Simulation summary

Compound & System & Theory & Remark & ⁷¹Ga NMR quadrupolar coupling parameter C_Q [MHz] & EFG asymmetry parameter η \\
\hline
amorphous InGaZnO$_{4}$ cooled from the melt at 270 K/ps & Ga atom (bonded to 4 O; 3.46 Å from the defect) at interstitial H (charge -1; as H on metal; nearest metals Zn at 1.7 Å, In at 1.9 Å, Ga at 2.9 Å, In at 3.1 Å and Ga at 3.5 Å) & r2SCAN meta-GGA & such values missed their lab check; a learned potential made the glass; usually not the lowest form at this charge; includes a lasting rearrangement of the glass & -15.6 & 0.75 \\